First-principles data

G0W0@ωB97X-D3(BJ)//ωB97X-D3(BJ) run on gaseous Sc(SiMe3)Cl2, name: dichloro(trimethylsilyl)scandium (remark: not checked against measurements) finished: ionization energy of occupied level 1, counted from the highest, degenerate levels grouped = 8.3 eV, ionization energy of occupied level 2, counted from the highest, degenerate levels grouped = 10.8 eV, ionization energy of occupied level 3, counted from the highest, degenerate levels grouped = 11.8 eV, ionization energy of occupied level 4, counted from the highest, degenerate levels grouped = 12.0 eV, ionization energy of occupied level 5, counted from the highest, degenerate levels grouped = 12.3 eV, ionization energy of occupied level 6, counted from the highest, degenerate levels grouped = 13.0 eV
G0W0@ωB97X-D3(BJ)//ωB97X-D3(BJ) run on gaseous CoH(chd), name: (1,3-cyclohexadiene)hydridocobalt (remark: not checked against measurements) finished: ionization energy of occupied level 1, counted from the highest, degenerate levels grouped = 7.4 eV, ionization energy of occupied level 2, counted from the highest, degenerate levels grouped = 8.0 eV, ionization energy of occupied level 3, counted from the highest, degenerate levels grouped = 8.2 eV, ionization energy of occupied level 4, counted from the highest, degenerate levels grouped = 8.4 eV, ionization energy of occupied level 5, counted from the highest, degenerate levels grouped = 9.4 eV, ionization energy of occupied level 6, counted from the highest, degenerate levels grouped = 9.4 eV
G0W0@ωB97X-D3(BJ)//ωB97X-D3(BJ) run on gaseous Pt(acac)2, name: bis(acetylacetonato)platinum (remark: not checked against measurements) finished: ionization energy of occupied level 1, counted from the highest, degenerate levels grouped = 7.7 eV, ionization energy of occupied level 2, counted from the highest, degenerate levels grouped = 8.2 eV, ionization energy of occupied level 3, counted from the highest, degenerate levels grouped = 8.3 eV, ionization energy of occupied level 4, counted from the highest, degenerate levels grouped = 8.8 eV, ionization energy of occupied level 5, counted from the highest, degenerate levels grouped = 8.9 eV, ionization energy of occupied level 6, counted from the highest, degenerate levels grouped = 9.5 eV
G0W0@ωB97X-D3(BJ)//ωB97X-D3(BJ) run on gaseous YCp2(SiH3), name: bis(cyclopentadienyl)(silyl)yttrium (remark: not checked against measurements) finished: ionization energy of occupied level 1, counted from the highest, degenerate levels grouped = 7.8 eV, ionization energy of occupied level 2, counted from the highest, degenerate levels grouped = 9.0 eV, ionization energy of occupied level 3, counted from the highest, degenerate levels grouped = 9.3 eV, ionization energy of occupied level 4, counted from the highest, degenerate levels grouped = 10.9 eV, ionization energy of occupied level 5, counted from the highest, degenerate levels grouped = 13.0 eV, ionization energy of occupied level 6, counted from the highest, degenerate levels grouped = 13.3 eV
G0W0@ωB97X-D3(BJ)//ωB97X-D3(BJ) run on gaseous B2Cl4, name: diboron tetrachloride finished: ionization energy of occupied level 1, counted from the highest, degenerate levels grouped = 11.0 eV, ionization energy of occupied level 2, counted from the highest, degenerate levels grouped = 12.2 eV, ionization energy of occupied level 3, counted from the highest, degenerate levels grouped = 12.5 eV, ionization energy of occupied level 4, counted from the highest, degenerate levels grouped = 13.1 eV, ionization energy of occupied level 5, counted from the highest, degenerate levels grouped = 13.7 eV, ionization energy of occupied level 6, counted from the highest, degenerate levels grouped = 15.1 eV
G0W0@ωB97X-D3(BJ)//ωB97X-D3(BJ) run on gaseous NiMe2, name: dimethylnickel (remark: not checked against measurements; a ground state's spin is unsure) finished: ionization energy of occupied level 1, counted from the highest, degenerate levels grouped = 8.8 eV, ionization energy of occupied level 2, counted from the highest, degenerate levels grouped = 9.5 eV, ionization energy of occupied level 3, counted from the highest, degenerate levels grouped = 9.9 eV, ionization energy of occupied level 4, counted from the highest, degenerate levels grouped = 10.4 eV, ionization energy of occupied level 5, counted from the highest, degenerate levels grouped = 10.9 eV, ionization energy of occupied level 6, counted from the highest, degenerate levels grouped = 11.0 eV
G0W0@ωB97X-D3(BJ)//ωB97X-D3(BJ) run on gaseous Se(OH)(OiPr), name: hydroxo(isopropoxo)selenium finished: ionization energy of occupied level 1, counted from the highest, degenerate levels grouped = 8.8 eV, ionization energy of occupied level 2, counted from the highest, degenerate levels grouped = 10.8 eV, ionization energy of occupied level 3, counted from the highest, degenerate levels grouped = 11.4 eV, ionization energy of occupied level 4, counted from the highest, degenerate levels grouped = 12.4 eV, ionization energy of occupied level 5, counted from the highest, degenerate levels grouped = 12.9 eV, ionization energy of occupied level 6, counted from the highest, degenerate levels grouped = 13.4 eV
G0W0@ωB97X-D3(BJ)//ωB97X-D3(BJ) run on gaseous In(acac)3, name: tris(acetylacetonato)indium finished: ionization energy of occupied level 1, counted from the highest, degenerate levels grouped = 8.5 eV
G0W0@ωB97X-D3(BJ)//ωB97X-D3(BJ) run on gaseous WF5(SH), name: pentafluoro(sulfanyl)tungsten (remark: not checked against measurements) finished: ionization energy of occupied level 1, counted from the highest, degenerate levels grouped = 11.1 eV, ionization energy of occupied level 2, counted from the highest, degenerate levels grouped = 12.3 eV, ionization energy of occupied level 3, counted from the highest, degenerate levels grouped = 14.6 eV, ionization energy of occupied level 4, counted from the highest, degenerate levels grouped = 14.9 eV, ionization energy of occupied level 5, counted from the highest, degenerate levels grouped = 15.2 eV, ionization energy of occupied level 6, counted from the highest, degenerate levels grouped = 15.4 eV
G0W0@ωB97X-D3(BJ)//ωB97X-D3(BJ) run on gaseous MoF5(SMe), name: pentafluoro(methanethiolato)molybdenum (remark: not checked against measurements) finished: ionization energy of occupied level 1, counted from the highest, degenerate levels grouped = 10.7 eV, ionization energy of occupied level 2, counted from the highest, degenerate levels grouped = 11.5 eV, ionization energy of occupied level 3, counted from the highest, degenerate levels grouped = 13.8 eV, ionization energy of occupied level 4, counted from the highest, degenerate levels grouped = 14.1 eV, ionization energy of occupied level 5, counted from the highest, degenerate levels grouped = 14.4 eV, ionization energy of occupied level 6, counted from the highest, degenerate levels grouped = 14.6 eV
G0W0@ωB97X-D3(BJ)//ωB97X-D3(BJ) run on gaseous Ir(SiH3)(CO)3, name: tricarbonyl(silyl)iridium (remark: not checked against measurements) finished: ionization energy of occupied level 1, counted from the highest, degenerate levels grouped = 8.6 eV, ionization energy of occupied level 2, counted from the highest, degenerate levels grouped = 9.4 eV, ionization energy of occupied level 3, counted from the highest, degenerate levels grouped = 9.8 eV, ionization energy of occupied level 4, counted from the highest, degenerate levels grouped = 9.9 eV, ionization energy of occupied level 5, counted from the highest, degenerate levels grouped = 10.7 eV, ionization energy of occupied level 6, counted from the highest, degenerate levels grouped = 12.1 eV
G0W0@ωB97X-D3(BJ)//ωB97X-D3(BJ) run on gaseous Mn(EtCp)(OH), name: (ethylcyclopentadienyl)(hydroxo)manganese (remark: not checked against measurements) finished: ionization energy of occupied level 1, counted from the highest, degenerate levels grouped = 7.9 eV, ionization energy of occupied level 2, counted from the highest, degenerate levels grouped = 7.9 eV, ionization energy of occupied level 3, counted from the highest, degenerate levels grouped = 8.6 eV, ionization energy of occupied level 4, counted from the highest, degenerate levels grouped = 8.9 eV, ionization energy of occupied level 5, counted from the highest, degenerate levels grouped = 9.7 eV, ionization energy of occupied level 6, counted from the highest, degenerate levels grouped = 10.2 eV
G0W0@ωB97X-D3(BJ)//ωB97X-D3(BJ) run on gaseous Si(O)MeCl, name: chloro(methyl)oxosilicon finished: ionization energy of occupied level 1, counted from the highest, degenerate levels grouped = 10.9 eV, ionization energy of occupied level 2, counted from the highest, degenerate levels grouped = 11.4 eV, ionization energy of occupied level 3, counted from the highest, degenerate levels grouped = 12.2 eV, ionization energy of occupied level 4, counted from the highest, degenerate levels grouped = 13.2 eV, ionization energy of occupied level 5, counted from the highest, degenerate levels grouped = 13.3 eV, ionization energy of occupied level 6, counted from the highest, degenerate levels grouped = 14.2 eV
G0W0@ωB97X-D3(BJ)//ωB97X-D3(BJ) run on gaseous SnH(CF3), name: hydrido(trifluoromethyl)tin finished: ionization energy of occupied level 1, counted from the highest, degenerate levels grouped = 9.6 eV
G0W0@ωB97X-D3(BJ)//ωB97X-D3(BJ) run on gaseous BH2(NEt2), name: (diethylamino)borane finished: ionization energy of occupied level 1, counted from the highest, degenerate levels grouped = 9.6 eV, ionization energy of occupied level 2, counted from the highest, degenerate levels grouped = 11.6 eV, ionization energy of occupied level 3, counted from the highest, degenerate levels grouped = 12.3 eV, ionization energy of occupied level 4, counted from the highest, degenerate levels grouped = 12.6 eV, ionization energy of occupied level 5, counted from the highest, degenerate levels grouped = 13.4 eV, ionization energy of occupied level 6, counted from the highest, degenerate levels grouped = 13.5 eV
G0W0@ωB97X-D3(BJ)//ωB97X-D3(BJ) run on gaseous BBr3(py), name: tribromo(pyridine)boron finished: ionization energy of occupied level 1, counted from the highest, degenerate levels grouped = 9.3 eV, ionization energy of occupied level 2, counted from the highest, degenerate levels grouped = 9.6 eV, ionization energy of occupied level 3, counted from the highest, degenerate levels grouped = 10.2 eV, ionization energy of occupied level 4, counted from the highest, degenerate levels grouped = 10.5 eV, ionization energy of occupied level 5, counted from the highest, degenerate levels grouped = 11.1 eV, ionization energy of occupied level 6, counted from the highest, degenerate levels grouped = 11.7 eV
G0W0@ωB97X-D3(BJ)//ωB97X-D3(BJ) run on gaseous AlMe2(CH2tBu), name: dimethyl(neopentyl)aluminium finished: ionization energy of occupied level 1, counted from the highest, degenerate levels grouped = 9.4 eV
G0W0@ωB97X-D3(BJ)//ωB97X-D3(BJ) run on gaseous Sn(OMe)3, name: trimethoxotin (remark: not checked against measurements) finished: ionization energy of occupied level 1, counted from the highest, degenerate levels grouped = 8.8 eV, ionization energy of occupied level 2, counted from the highest, degenerate levels grouped = 10.2 eV, ionization energy of occupied level 3, counted from the highest, degenerate levels grouped = 10.5 eV, ionization energy of occupied level 4, counted from the highest, degenerate levels grouped = 10.8 eV, ionization energy of occupied level 5, counted from the highest, degenerate levels grouped = 11.1 eV, ionization energy of occupied level 6, counted from the highest, degenerate levels grouped = 11.2 eV
G0W0@ωB97X-D3(BJ)//ωB97X-D3(BJ) run on gaseous MoCl(CO), name: carbonylchloromolybdenum (remark: not checked against measurements) finished: ionization energy of occupied level 1, counted from the highest, degenerate levels grouped = 8.6 eV, ionization energy of occupied level 2, counted from the highest, degenerate levels grouped = 8.9 eV, ionization energy of occupied level 3, counted from the highest, degenerate levels grouped = 9.4 eV, ionization energy of occupied level 4, counted from the highest, degenerate levels grouped = 11.0 eV, ionization energy of occupied level 5, counted from the highest, degenerate levels grouped = 11.6 eV, ionization energy of occupied level 6, counted from the highest, degenerate levels grouped = 12.0 eV
G0W0@ωB97X-D3(BJ)//ωB97X-D3(BJ) run on gaseous ClCN, name: cyanogen chloride finished: ionization energy of occupied level 1, counted from the highest, degenerate levels grouped = 12.5 eV, ionization energy of occupied level 2, counted from the highest, degenerate levels grouped = 14.1 eV, ionization energy of occupied level 3, counted from the highest, degenerate levels grouped = 15.5 eV, ionization energy of occupied level 4, counted from the highest, degenerate levels grouped = 19.3 eV
G0W0@ωB97X-D3(BJ)//ωB97X-D3(BJ) run on gaseous Nb(NH2), name: amidoniobium (remark: not checked against measurements) finished: ionization energy of occupied level 1, counted from the highest, degenerate levels grouped = 6.7 eV, ionization energy of occupied level 2, counted from the highest, degenerate levels grouped = 6.8 eV, ionization energy of occupied level 3, counted from the highest, degenerate levels grouped = 9.7 eV, ionization energy of occupied level 4, counted from the highest, degenerate levels grouped = 12.7 eV, ionization energy of occupied level 5, counted from the highest, degenerate levels grouped = 15.9 eV, ionization energy of occupied level 6, counted from the highest, degenerate levels grouped = 25.4 eV
G0W0@ωB97X-D3(BJ)//ωB97X-D3(BJ) run on gaseous Al(allyl)2, name: bis(allyl)aluminium (remark: not checked against measurements) finished: ionization energy of occupied level 1, counted from the highest, degenerate levels grouped = 6.9 eV, ionization energy of occupied level 2, counted from the highest, degenerate levels grouped = 8.8 eV, ionization energy of occupied level 3, counted from the highest, degenerate levels grouped = 9.2 eV, ionization energy of occupied level 4, counted from the highest, degenerate levels grouped = 11.0 eV, ionization energy of occupied level 5, counted from the highest, degenerate levels grouped = 11.3 eV, ionization energy of occupied level 6, counted from the highest, degenerate levels grouped = 12.4 eV
G0W0@ωB97X-D3(BJ)//ωB97X-D3(BJ) run on gaseous LaCl2(SMe), name: dichloro(methanethiolato)lanthanum (remark: not checked against measurements) finished: ionization energy of occupied level 1, counted from the highest, degenerate levels grouped = 9.3 eV, ionization energy of occupied level 2, counted from the highest, degenerate levels grouped = 9.6 eV, ionization energy of occupied level 3, counted from the highest, degenerate levels grouped = 11.3 eV, ionization energy of occupied level 4, counted from the highest, degenerate levels grouped = 11.5 eV, ionization energy of occupied level 5, counted from the highest, degenerate levels grouped = 11.7 eV, ionization energy of occupied level 6, counted from the highest, degenerate levels grouped = 12.0 eV
G0W0@ωB97X-D3(BJ)//ωB97X-D3(BJ) run on gaseous Sn(SMe)4, name: tetrakis(methanethiolato)tin finished: ionization energy of occupied level 1, counted from the highest, degenerate levels grouped = 9.2 eV